{"formula": "Hf3Ge2", "sg": "P4/mbm", "case": "Sb substituting for Hf (4-fold site), 1 in 18", "xc": "HSE06 hybrid DFT", "remark": "doubtful: it includes the strain energy of another functional's geometry", "substitution energy E_sub [eV]": 2.55}
{"formula": "ScTa2Al4", "sg": "I4/mmm, No. 139", "case": "W_Sc, 1/4 substitution", "xc": "PET-MAD-S 1.6 (machine-learned potential)", "substitution energy E_sub [eV]": 2.78}
{"formula": "Pt2Sn3", "sg": "R-3c", "case": "Bi substituting for Sn, 1 in 18", "xc": "PET-OMAD-S (machine-learned potential)", "substitution energy E_sub [eV]": 0.51}
{"formula": "ordered Hf0.5Ti0.5As0.5P0.5", "sg": "P63mc, No. 186", "case": "Se_P, 1/8 substitution", "xc": "r2SCAN meta-GGA", "substitution energy E_sub [eV]": 0.66}
{"formula": "γ-Nb4N3", "sg": "I4/mmm, No. 139", "case": "Cl_N (site 1 of 2), 1/15 substitution", "xc": "DFT (PBEsol)", "substitution energy E_sub [eV]": 4.21}
{"formula": "V2IrCoGe2", "sg": "Pm", "case": "Pd substituting for Ir (site 3 of 4), 1 in 8", "xc": "r²SCAN+rVV10", "substitution energy E_sub [eV]": 1.19}
{"formula": "CaNi2SiAs", "sg": "I4mm, No. 107", "case": "P_As, 1/5 substitution", "xc": "HSE06 hybrid DFT", "substitution energy E_sub [eV]": -0.42}
{"formula": "Nb4Mo3Rh", "sg": "Pmmm, No. 47", "case": "Hf_Nb (next to 4 Mo and 4 Rh), 1/16 substitution", "xc": "HSE06 hybrid DFT", "substitution energy E_sub [eV]": -0.40}
{"formula": "CdI2-type silicon disulfide", "case": "Te_S, 1/48 substitution", "xc": "r²SCAN+D3(BJ)", "substitution energy E_sub [eV]": 1.75}
{"formula": "ZnIn6GeN8", "sg": "Pm, No. 6", "case": "Cd_In (site 6 of 6), 1/12 substitution", "xc": "r²SCAN+D3(BJ)-ATM", "substitution energy E_sub [eV]": 2.35}
{"formula": "ZrTa2Si2", "sg": "P4/mbm, No. 127", "case": "Hf_Zr, 1/6 substitution", "xc": "DFT (PBEsol)", "substitution energy E_sub [eV]": -0.03}
{"formula": "Zr2AgSe4", "sg": "I41/amd, No. 141", "case": "Sb_Ag, 1/4 substitution", "xc": "vdW-DF-C09", "remark": "doubtful: it includes the strain energy of another functional's geometry", "substitution energy E_sub [eV]": 1.99}